According to rev-vdW-DF2, PH₂* dissociation to PH* + H* at the (100) surface of rhodium (remark: the saddle is mainly another motion than the bond's breaking) has a length of the breaking P-H bond in the transition state of 1.43 Å, a magnitude of the TS imaginary frequency with the slab atoms held fixed of 56 cm⁻¹, a q_ads(TS), net Bader charge of 0.11 e and a ZPE(TS) − ZPE(reactant state) of -0.03 eV.